1. ordered Hg0.5Mg0.5Se0.5Te0.5 in R3m, No. 160: mBJ computed largest spacing between adjacent energy levels near the Fermi level 1.101 eV, computed E_LUMO − E_HOMO 1.101 eV